Computed values

* gas-phase dissociation GaHEt2 → GaEt2 + H: CCSD(T)//ωB97X-D3(BJ) (remark: not checked against measurements) bond dissociation energy at 0 K 3.43 eV
* vapor-phase ligand metathesis of Si(OCH3)4 with Al(CH3)3 giving Si(CH3)(OCH3)3 and Al(CH3O)(CH3)2: PBE0-D3(BJ)//ωB97X-D3(BJ) (remark: not checked against measurements) activation enthalpy at 298 K (from separated reactants, singlet path) 18.7 kJ/mol